DFT results

crystal; space group; system; method; remark; result
(010) Ta5Sn surface; Cmmm, #65; 20.5 Å slab; GGA-PBEsol; -; N(E) within ~0.2 eV of EF 0.878 states/eV per atom
Mg3Y4Bi; R-3m, #166; -; r²SCAN+SOC; -; N(E) within ~0.2 eV of EF 0.707 states/eV per atom
Mg2YNi; Cmcm; (001) surface, 12.3 Å film; LDA; -; N(E) within ~0.2 eV of EF 0.572 states/eV per atom
Y3CuZn2; P4/mmm, #123; -; SG4; -; N(E) within ~0.2 eV of EF 0.955 states/eV per atom
(111) Y6In2C surface; Fm-3m, #225; 16.8 Å slab; r²SCAN+D3(BJ)-ATM+SOC; -; N(E) within ~0.2 eV of EF 0.690 states/eV per atom
(11-20) Nb4InB2P surface; P-6m2, #187; 4.9 Å slab; r²SCAN; -; N(E) within ~0.2 eV of EF 0.509 states/eV per atom
(110) CaY4Rh5 surface; P4/mmm, #123; 9.6 Å slab; GGA-PBEsol; -; N(E) within ~0.2 eV of EF 0.618 states/eV per atom
(010) PdGaF6 surface; P-1, #2; 7.5 Å slab; r²SCAN+SOC; -; N(E) within ~0.2 eV of EF 0.671 states/eV per atom
Ta2NbP; Cmcm; -; GGA-PBEsol; -; "N(E) within ~0.2 eV of EF 0.484 states/eV per atom; polycrystalline shear modulus in the Voigt-Reuss-Hill approximation 97.76 GPa; Young's modulus (Voigt–Reuss–Hill average) 256.2 GPa; Poisson's ratio (Voigt–Reuss–Hill average) 0.311; polycrystalline P-wave velocity 5.332 km s⁻¹; S-wave velocity of the polycrystalline material 2.794 km s⁻¹"
Y4AgZn; P4/mmm; (110) surface, 5.0 Å film; HSE; -; N(E) within ~0.2 eV of EF 0.841 states/eV per atom
(001) Ag4Al5 surface; P-1, #2; 13.5 Å slab; HSE; doubtful; N(E) within ~0.2 eV of EF 0.272 states/eV per atom
(110) V2MoCr surface; P4/mmm, #123; 8.4 Å slab; GGA-PBEsol; -; N(E) within ~0.2 eV of EF 1.029 states/eV per atom
(110) Sc2PtPd surface; Fm-3m, #225; 13.8 Å slab; LDA; -; N(E) within ~0.2 eV of EF 0.706 states/eV per atom
(100) Fe5Co3 surface; I4/mmm, #139; 4.0 Å slab; PBEsol+SOC; -; "N(E) within ~0.2 eV of EF 0.874 states/eV per atom; maximum local spin moment 2.792 μ_B; highest atom-resolved orbital moment mL in absolute value 0.093 μ_B"
AuAg2SiSe4; I-42m; (100) surface, 8.7 Å film; BEEF-vdW; -; N(E) within ~0.2 eV of EF 0.391 states/eV per atom
(0001) Sc4HfAl2 surface; R-3m, #166; 7.3 Å slab; GGA-PBEsol; -; N(E) within ~0.2 eV of EF 1.620 states/eV per atom
TiAl5; C2/m, #12; -; GGA-PBEsol; -; N(E) within ~0.2 eV of EF 0.697 states/eV per atom
(001) AgSn2Bi surface; Cmcm, #63; 12.8 Å slab; r²SCAN; doubtful; N(E) within ~0.2 eV of EF 0.425 states/eV per atom
AlB2-type HfB2; P6/mmm; (10-11) surface, 19.2 Å film; r²SCAN+SOC; -; N(E) within ~0.2 eV of EF 0.146 states/eV per atom
CaTi2N3; Immm; -; r²SCAN; -; N(E) within ~0.2 eV of EF 0.381 states/eV per atom
(10-10) ordered Ba0.5Sr0.5 surface; P-3m1, #164; 3.7 Å slab; HSE; doubtful; N(E) within ~0.2 eV of EF 1.637 states/eV per atom
(110) TaW5 surface; C2/m, #12; 12.0 Å slab; HSE; -; N(E) within ~0.2 eV of EF 0.440 states/eV per atom
Fe2Ge; -; film with its surfaces parallel to the (110) planes, thickness t ≈ 11 Å; HISS; -; "N(E) within ~0.2 eV of EF 0.241 states/eV per atom; spin polarization near the Fermi level 9.33 %; maximum local spin moment 3.155 μ_B"
(110) ScAg8Zn2 surface; C2/m, #12; 7.9 Å slab; LDA; -; N(E) within ~0.2 eV of EF 0.473 states/eV per atom